DFT results

At the PBE+D3(BJ) level, Bi4 Se1 Te2 in #166 (remark: without LO-TO splitting) shows a highest phonon wavenumber at q = 0 (without LO–TO splitting) of 140 cm-1.

At the GGA-PBE level, Cs2MnNiI6 (cesium manganese nickel iodide) in #164 (-3.6% uniaxial strain along [1-100], other dimensions held) shows a mean nearest-neighbour (NN) spacing of 3.039 angstrom, a minimum first-shell distance around Mn of 2.860 angstrom and a maximum first-shell bond length around manganese of 2.880 angstrom.

At the GGA-PBE level, AgAuBi2 in Immm shows a formation enthalpy of 0.07 eV per atom.

At the GGA-PBEsol level, InAlO3 (indium aluminum oxide) in #161 (+2% biaxial strain in the (0001) plane, other dimensions held) (remark: doubtful) shows a hole eff. mass (directional harmonic avg.) of 3.685 m_e.

At the PBE+D3(BJ) level, Se5 Ta1 Te3 W3 in #6 shows a formation enthalpy of -0.42 eV per atom.

According to GGA-PBEsol, Li2AuAgZn2 in P-6m2 (remark: doubtful: it includes the strain energy of another functional's geometry) has a formation enthalpy of -0.27 eV per atom.

According to GGA-PBEsol, Ag2La2Si3O10 in I4/mmm (on the lattice of Na2La2Si3O10) has a CBM effective mass of 0.54 m_e.

According to revPBE, TaW2Mo2C5 (tantalum tungsten molybdenum carbide) in #187 (P-6m2 order with 13% unlike pairs) (remark: doubtful: it includes the strain energy of another functional's geometry) has an energy measured from that of the P3m1 ordering with an unlike-pair fraction of 20% of -0.279 meV/atom.

According to HSE, a nanosheet of As1 F1 Pt1 (+0.75% uniaxial strain in its plane, at right angles to a shortest lattice vector) (remark: doubtful) has a conduction band minimum below the vacuum level of 4.07 eV.

At the rev-vdW-DF2 level, Br5 Cs1 I1 Pd1 Rb1 in #44 shows a formation enthalpy of -1.27 eV per atom.

According to HSEsol, zirconium silicate in #113 has a theoretical Eg^dir of 4.307 eV.

According to r²SCAN+rVV10, ordered In0.75Ga0.25Se in #65 has a DOS within ~0.2 eV of EF of 0.360 states/eV per atom.